Simulation summary

When an O atom (bonded to 2 In and 2 Zn; 3.04 Å from the defect) at interstitial H (charge +1; as a hydroxyl; nearest metals Zn at 2.4 Å, Zn at 2.5 Å, Zn at 2.6 Å, In at 2.7 Å and Zn at 3.0 Å) in a-InZnO (In:Zn = 1:2) is calculated with DFT (r2SCAN) (remark: such values missed their lab check; a learned potential made the glass), the ¹⁷O quadrupole coupling constant (C_Q) is -3.24 MHz and the ηQ is 0.55.
We ran RPBE ΔSCF on r2SCAN+rVV10 geometries on a surface W atom (bonded to O and 10 W, and to O of the adsorbate; 1.2 Å below the adsorbate-free surface's top heavy atom) beside the adsorbed product of the step MeOH → OMe* + H* (MeOH dissociates at a bond to H) on W(110), with half a layer of O in threefold hollows (2×1) (coverage 0.88 per nm²) (remark: its lab check passed, but had no case like this; the product may have lower forms) and found that its W 4f7/2 core-level binding energy relative to EF (calibrated against one experimental peak) is 31.70 eV and its binding energy offset of the tungsten 4f7/2 photoemission peak from the substrate's own peak is 0.31 eV.
We ran transition-state theory with Eckart tunneling on PW6B95-D3(BJ)//ωB97X-D3(BJ) on the gas-phase oxidative addition IrCl(CO)3 + SiH2Cl2 → IrH(SiHCl2)Cl(CO)3 (remark: the same calculation in ωB97M-V missed its lab check on rates; may be far slower at low pressure) and found that its log₁₀[k∞(100 °C)/(cm³ molec⁻¹ s⁻¹)] is -18.4, its log₁₀[k∞(200 °C)/(cm³ molec⁻¹ s⁻¹)] is -17.7, its log₁₀[k∞(300 °C)/(cm³ molec⁻¹ s⁻¹)] is -17.3 and its log₁₀[k∞(400 °C)/(cm³ molec⁻¹ s⁻¹)] is -16.9.
When a gain peak (mostly the wag of CH2 bonded to C and Si) in the infrared difference spectrum (after less before, reacting groups only, field normal to the surface, 20 cm-1 line width) of the step O-H* + Si(nPr)Cl3 → O-Si(nPr)Cl2* + HCl on hydroxylated m-HfO2(-111) with 2.3 terminal and 2.3 bridging OH groups per nm² (in-plane cell area of 1.3 nm²) is calculated with r2SCAN+rVV10 (remark: not checked against measurements; the product may have lower forms), the ΔIIR gained per cell (equal-height single line) is 1.0 km/mol.
When diffusion of interstitial F in WN (space group Pm-3m) (in its equilibrium configuration F kicks out a host N atom and occupies its site) is calculated with r2SCAN + harmonic transition-state theory (remark: not checked against measurements; the lowest interstitial has a host atom off its site, which may take a high barrier to reach; in the undisturbed crystal it would dissolve less, bind to vacancies much more strongly and perhaps move faster; a lower path may have been missed; most of the impurity would be trapped at vacancies, so a measured diffusivity would be lower; reaching this path from the most stable site may cost more), the base-10 logarithm of the Arrhenius prefactor for diffusion in m²/s at 400 °C is -6.8.
We ran RPBE on r2SCAN geometries on Mo in solid solution in TiSi (space group Pnma) (element-rich limits at μi = μi(pure element) or where a vacancy formation energy reaches zero, other compounds neglected) (remark: not checked against measurements) and found that its Ti-rich equilibrium activation enthalpy of interstitial diffusion, with its most stable site as the zero of energy is 4.83 eV and its Si-rich equilibrium activation enthalpy of interstitial diffusion, with its most stable site as the zero of energy is 6.31 eV.
We ran harmonic transition-state theory on rev-vdW-DF2 on the reaction Ta(CH3)3Cl2* → Ta(CH2)(CH3)2Cl2* + H* on Si-terminated TaSi2(10-12) precovered with 6.5 CH3 per nm² (1.53 nm² cell) (remark: this method missed its lab check on clean surfaces' barriers; the surface itself rearranges; the layer rearranges into a higher form than its reference, and a lower one may exist; a lower path, on which other bonds change too, may exist; may be too fast, as any rise to the separated fragments isn't counted) and found that its log10 of the forward rate constant in s⁻¹ at 200 °C is -7.8, its log10 of the forward rate constant in s⁻¹ at 300 °C is -5.1, its log10 of the forward rate constant in s⁻¹ at 400 °C is -3.1 and its decadic logarithm of the reactive sticking coefficient at 300 °C in the absence of blocking by the layer is -18.6.
When Ca at the Σ9 (114)[1-10] symmetric tilt grain boundary in bcc Mo (one solute atom per 0.84 nm²) is calculated with RPBE (remark: only its sign in r2SCAN was checked against measurements), the Rice-Wang change in work of separation per solute atom, solute left in its as-cleaved position (negative if embrittling) is -1.48 eV.